Calculated properties

crystal; system; theory; remark; result
carbon-doped oxide (SiCOH) with one CH3 for every three Si (amorphous Si₃₀C₁₀O₅₅H₃₀ model); one triplet O2 molecule, at one cell's bottleneck, in a ring of 8 Si and 8 O atoms, centred 1.38 Å from the nearest atom of the undisturbed glass, closest contact O to H 2.36 Å, at the transition state; r²SCAN+rVV10; "the glass is a bond-switching model; the search can miss sites where the gas takes an electron or reacts"; "Bader charge of the molecule -0.03 e; share of the free molecule's spin that stays on it 0.98; bond length in the molecule 1.224 Å; largest displacement of an atom of the glass 1.05 Å; strain energy of the glass 0.36 eV"
amorphous SiO2; one H2O molecule, at one cell's lowest site, centred 2.94 Å from the nearest atom of the undisturbed glass, closest contact H to O 2.23 Å, at rest; r²SCAN+rVV10; a learned potential made the glass; "Bader charge of the molecule 0.00 e; longest bond length in the molecule 0.969 Å; largest displacement of an atom of the glass 0.10 Å; strain energy of the glass 0.05 eV"
porous low-k organosilicate glass (SiCOH) with two methyl groups per three Si atoms (simulated as Si₂₇C₁₈O₄₅H₅₄); one Cl2 molecule, static geometry at the minimum-energy site of one simulation cell, centre 2.83 Å from the closest atom of the guest-free glass, closest contact Cl···O = 2.86 Å; r²SCAN+rVV10; "the glass is a bond-switching model; for the intact gas, which may also react with the glass"; "Bader charge of the molecule -0.02 e; bond length in the molecule 1.998 Å; largest displacement of an atom of the glass 1.06 Å; strain energy of the glass 0.03 eV"
hydrogenated amorphous silicon carbide (SiC:H) with 42% H (modelled as Si40C44H60); one CO2 molecule, at one cell's lowest site, centred 1.94 Å from the nearest atom of the undisturbed glass, closest contact C to H 2.09 Å, at rest; r²SCAN+rVV10; "the glass is a bond-switching model; for the intact gas, which may also react with the glass"; "Bader charge of the molecule -0.07 e; longest bond length in the molecule 1.168 Å; largest displacement of an atom of the glass 0.32 Å; strain energy of the glass 0.21 eV"